Simulation summary

Within PBEsol (partly with r2SCAN force constants) + T-matrix, a N interstitial (N_i) in c-boron monophosphide (in the q = +1 charge state) (remark: not checked against measurements; from a small supercell, whose images affect the defect strongly) is found to have a f_res,min from the phonon scattering phase shifts, sharp or broad resonance of 5.4 THz.
A substitutional Sr impurity at the Si site (SrSi) in 4H-carborundum [No. 186] (4H polytype, quasicubic silicon site, -2 charge state) was studied in PBEsol (partly with r2SCAN force constants) + T-matrix (remark: not checked against measurements; the defect's scattering is probably a little low; a charged defect's resonance can depend on the cell's size; from a small supercell, whose images affect the defect strongly), where its f_res,min from the phonon scattering phase shifts, sharp or broad resonance equals 3.0 THz.
A substitutional Fe impurity at the Si site (FeSi) in β-trisilicon tetranitride [No. 176] (-1 charge state with 5 unpaired e⁻) was studied in r2SCAN + T-matrix (remark: not checked against measurements; the defect's scattering is probably a little low; a charged defect's resonance can depend on the cell's size; leaves out scattering by the defect's spin or reorientation; this method makes the pure crystal's conductivity far too high), where its f_res,min from the phonon scattering phase shifts, sharp or broad resonance equals 5.3 THz.
Within HSE06 (partly with r2SCAN force constants) + T-matrix, Fe on a lattice site (FeSi) in diamond cubic elemental silicon (charge state -1, 1 unpaired electron) (remark: not checked against measurements; leaves out scattering by the defect's spin or reorientation; rough, as its electronic state depends on the k-points) is found to have a f_res,min from the phonon scattering phase shifts, sharp or broad resonance of 1.8 THz.